Calculations on thermal ALD of Ti5Si3 on Si/Ti-terminated Ti5Si3(0001) from Ti(N(CH3)2)2Cl2, then SiH4, then H2 (doses: 10 Pa for 2 s then 100 Pa for 10 s then 100 Pa for 10 s, with 5 s purges) with a mean-field microkinetic model on rev-vdW-DF2 (worse than guessing on published processes) (remark: this model missed its lab check; growth from the precursor alone may be false; the model has no sink for the precursor's carbon, so any that stays limits growth; no growth of Ti5Si3, with solid SiC favoured; that may be false, as this functional puts deposition too far uphill; the precursor alone deposits more if its residues can form a compound) yield a net Si growth per cycle (400 °C) of 0.00 atoms/nm² and a net Ti growth per cycle (400 °C) of 0.00 atoms/nm².
Calculations on a beryllium substitutional on boron paired with a beryllium substitutional on boron in h-BN (P63/mmc, no. 194) (at the measured lattice, charge +1, spin 3/2, about C1 symmetry, nucleus: B with 3 N at 1.43 to 1.45 Å, 1.43 Å from the atom with the most spin) with hybrid DFT (HSE06) (remark: in a test radical the isotropic part was over 25% off the all-electron value) yield an isotropic ¹¹B hyperfine coupling a of -8.81 MHz and an axial ¹¹B hyperfine coupling b (A∥ = a + 2b) of 1.38 MHz.
With RPBE//r²SCAN+rVV10, we obtain for a neutral S atom on Ge's site in 2×2 adatom structure of clean Ge(111) (cell cross-section 1.66 nm² parallel to the surface) (remark: r2SCAN+rVV10 missed its lab check; the dopant has lost some of that site's bonds) a segregation energy from the sixth atomic layer to an adatom's place (negative if favourable) of -1.39 eV.
Calculations on Sb on In's site in InAl3P4 (P-43m) (an ordered alloy) with hybrid DFT (HSE06) (remark: a charge may not be stable) yield a lowest stable charge of -1 e.
With DFT (r2SCAN), we obtain for a Ga atom (bonded to 3 O and 1 H; to 4 O without the defect; 1.45 Å from the defect) at an O vacancy holding one H (charge -1; as H on metal; the missing O was bonded to 2 Ga and 1 Zn; nearest metals Ga at 1.5 Å, Ga at 1.6 Å, Zn at 2.0 Å, Ga at 3.5 Å and Zn at 3.5 Å) in amorphous In-Ga-Zn-O (In:Ga:Zn = 1:3:2) (remark: such values missed their lab check; a learned potential made the glass; metals trap two of the electrons, and in HSE06 such forms are almost never as stable as charge +1) a quadrupole coupling C_Q of ⁷¹Ga of -15.6 MHz and a field-gradient asymmetry η of 0.11.
With HSE06 on r²SCAN geometries, we obtain for Be_i at the 30° Ga-core Shockley partial in cubic GaAs (gallium arsenide) (F-43m, no. 216) (Burgers vector 1/6⟨112⟩, line along ⟨110⟩, glide plane (111), core structure: glide set, with its core atoms paired along the line, one defect per 16.0 Å of line) (remark: the same calculation in r2SCAN missed its lab check in Si; the core shifts or is rebuilt, so it depends on the defects' spacing) a binding energy to the dislocation (positive if they attract, charge 0) of 1.47 eV.
With ωB97X-D3(BJ), we obtain for the transition state of the gas-phase abstraction Sc(N(CH3)2)3 + CH3 → Sc(CH3NCH2)(N(CH3)2)2 + CH4 (doublet reaction channel) a C-H distance (breaking bond) of 1.25 Å, a C-H Mayer bond order (breaking bond) of 0.62, a C-H distance (forming bond) of 1.72 Å and a C-H Mayer bond order (forming bond) of 0.25.
With DFT (r2SCAN), we obtain for Zn at an Ti site in a-Ru50Ti50 (averaged over the different sites) (remark: this method missed its lab check; a learned potential made the glass; only 1 site gave a value; sites were chosen for an easy hop of the host's atom) an activation energy of the vacancy hop relative to Ti's own (barrier difference less binding) of -0.05 eV.
With DFT (r2SCAN), we obtain for a Ga atom (bonded to 4 O; 2.88 Å from the defect) at an O vacancy (charge +2; the missing O was bonded to 3 Ga; nearest metals Ga at 1.9 Å, Ga at 2.2 Å, Ga at 2.9 Å, Ga at 3.0 Å and Ga at 3.2 Å) in amorphous Ga2O3 (remark: not checked against measurements; a learned potential made the glass; includes a lasting rearrangement of the glass; without the cell's charged background, about 0.2 eV higher per unit of positive charge; with the core hole its sign may differ) an initial-state Ga 1s binding-energy shift (relative to its element's mean in the defect-free film) of 0.79 eV and an initial-state Ga 1s binding-energy shift (relative to the same atom without the defect) of 0.12 eV.
Calculations on the reaction AlH2(CH3)* → AlH2* + CH3* on Al/Cu-terminated θ-CuAl2(101) with harmonic transition-state theory on optB88-vdW//rev-vdW-DF2 (remark: the same calculation in rev-vdW-DF2 missed its lab check on barriers) yield a log10 of the forward rate constant in s⁻¹ (200 °C) of 6.6, a log10 of the forward rate constant in s⁻¹ (300 °C) of 7.6, a log10 of the forward rate constant in s⁻¹ (400 °C) of 8.4, a log10 of the backward rate constant in s⁻¹ (300 °C, per site at unit coverages) of 9.2 and a log10 of the reaction probability per collision from the gas (300 °C) of 0.0.
With optB88-vdW//rev-vdW-DF2, we obtain for the reaction SiCHCH2* → CH2CH* + Si* on Al/Cu-terminated η2-CuAl(001) (axes b < c < a) (remark: not checked against measurements) a reaction energy (each species adsorbed separately) of -0.34 eV.
With LAK on r²SCAN geometries, we obtain for a Ga atom (bonded to 5 O; 3.85 Å from the defect) at an O vacancy (charge +2; the missing O was bonded to 2 In and 1 Ga; nearest metals Ga at 2.1 Å, In at 2.2 Å, In at 2.4 Å, Ga at 2.9 Å and Ga at 3.4 Å) in amorphous In-Ga oxide (In:Ga = 1:2) (remark: such values missed their lab check; a learned potential made the glass) a quadrupole coupling C_Q of ⁷¹Ga of -21.1 MHz.
Calculations on a C atom (bonded to 3 H and C) of intact adsorbed Si(nPr)Cl3 on monoclinic ZrO2(-111) hydroxylated to 4.5 bridged OH groups/nm² (0.75 nm⁻² coverage) with PBEsol ΔSCF on r²SCAN+rVV10 geometries (remark: its lab check passed, but had no case like this; partly dissociated, with a bond stretched by over 18%; at best metastable, as a reacted form is lower; a bond of the surface opens) yield a core-level C 1s binding energy (from the vacuum level of the adsorbate-free surface, calibrated to one measured line) of 289.33 eV.
Calculations on an ordered monolayer of the phosphonic acid C4H11O3P (R-PO(OH)2 → RPO3H* + ½ H2, R = butyl) on bare Nb(110) surface (packing density 3.72 molecules/nm², 2 per supercell) with BEEF-vdW on rev-vdW-DF2 geometries (remark: this kind of calculation missed its lab check; such changes were mostly too negative) yield a change in work function on coating of -1.97 eV.
With HSE06 ΔSCF on r²SCAN+rVV10 geometries, we obtain for a C atom (in C9H21O3Ti; bonded to H, O and 2 C; C-O 1.41 Å, C-C 1.52 Å) of the adsorbed product of the step Ti(OiPr)4 → Ti(OiPr)3* + OiPr* on bare anatase-phase TiO2 (101) substrate (0.86 nm⁻² coverage) (remark: its lab check passed, but had no case like this; the product may have lower forms) a core-level C 1s binding energy (from the vacuum level of the adsorbate-free surface, calibrated to one measured line) of 292.62 eV.
With ωB97X-D3(BJ), we obtain for the transition state of the gas-phase oxidative addition RuH2(PF3)3 + Si2H6 → RuH2(SiH3)2(PF3)3 (singlet path) a Si-Si distance (breaking bond) of 2.36 Å, a Si-Si Mayer bond order (breaking bond) of 0.85, a Ru-Si distance (shorter forming bond) of 2.87 Å, a Ru-Si Mayer bond order (shorter forming bond) of 0.26, a Ru-Si distance (longer forming bond) of 3.02 Å and a Ru-Si Mayer bond order (longer forming bond) of 0.21.
With DFT (PBEsol), we obtain for polar orthorhombic (Pca21) Hf0.25Zr0.75O2 with Si on 3.12% of the cation sites (cell and ions relaxed to zero stress, single Zr24Hf7SiO64 SQS cell, single-domain state, 1 along the long axis, 3 along P measured from the fluorite phase) (remark: not checked against measurements) an elastic constant C44 of 76 GPa, an elastic constant C55 of 72 GPa and an elastic constant C66 of 107 GPa.
With binary-encounter-Bethe (BEB) theory on Hartree-Fock orbitals with an ωB97M-V threshold, we obtain for gaseous Ti(NH2)3 (name: triamidotitanium) (remark: not checked against measurements) an electron-impact ionization rate coefficient (Maxwellian electrons, kT = 2 eV) of 5.4e-16 m³/s, an electron-impact ionization rate coefficient (Maxwellian electrons, kT = 3 eV) of 3.3e-15 m³/s, an electron-impact ionization rate coefficient (Maxwellian electrons, kT = 5 eV) of 1.8e-14 m³/s and an electron-impact ionization rate coefficient (Maxwellian electrons, kT = 10 eV) of 8.4e-14 m³/s.
With ωB97M-V//r²SCAN+rVV10, we obtain for SiMe3Cl adsorbed on β-Si3N4(0001) with 6.0 Si-H and 6.0 NH per nm² (coverage 0.67 per nm², intact) (remark: not checked against measurements) an adsorption energy (negative if bound) of -0.56 eV.
With r²SCAN+rVV10, we obtain for one Cl atom on suspended monolayer h-BN with a tetravacancy from removing one N and its three nearest neighbours, its 6 edge atoms each passivated by one H (at the point of landing) a distance from the sheet's mid-plane of 2.30 Å, a Bader charge of Cl of -0.41 e, a magnetic moment in the PAW sphere of Cl of 0.40 μB, a shortest distance from the guest Cl to the sheet's H of 2.20 Å, a shortest distance from the guest Cl to the sheet's N of 2.63 Å and a shortest distance from the guest Cl to the sheet's B of 2.84 Å.
With r²SCAN+rVV10, we obtain for a single Os atom adsorbed on Fe(100) (remark: this method missed its lab check on metal adatoms) an adsorption energy from the free atom (negative if bound) of -6.560 eV.
With RPBE at r²SCAN's lattice, we obtain for the arsenic vacancy paired with interstitial hydrogen in AlAs (aluminum arsenide) (charge -1, Cs symmetry, local vibrational mode: the 3rd highest of 5, a bend or wag of H across its bonds to Al and Al) a harmonic wavenumber (64-site cell, one k-point) of 452 cm-1.
With LAK on r²SCAN geometries, we obtain for an O atom (bonded to 1 In and 2 Ga; 2.98 Å from the defect) at an O vacancy (charge +2; the missing O was bonded to 1 In, 1 Ga and 1 Zn; nearest metals Ga at 2.1 Å, Zn at 2.1 Å, In at 2.2 Å, Ga at 3.1 Å and Ga at 3.3 Å) in amorphous In-Ga-Zn oxide (In:Ga:Zn = 3:2:1) (remark: such values missed their lab check; a learned potential made the glass) a quadrupole coupling C_Q of ¹⁷O of 4.11 MHz.
With PBEsol ΔSCF on r²SCAN+rVV10 geometries, we obtain for a C atom (bonded to 3 H and Si; one of 3 alike) of intact adsorbed SiMe3(OMe) on bare C54-TiSi2(001) (coverage 0.64 per nm²) (remark: not checked against measurements; the thin slab distorts; the surface is metastable, as it has a lower form; at best metastable, as a reacted form is lower; a bond of the surface opens; the hole is probably overscreened in this small cell) a core-level C 1s binding-energy shift (relative to C bonded to 3 H and Si in gaseous SiMe3(OMe), after adding the adsorbate-free surface's work function) of -1.13 eV.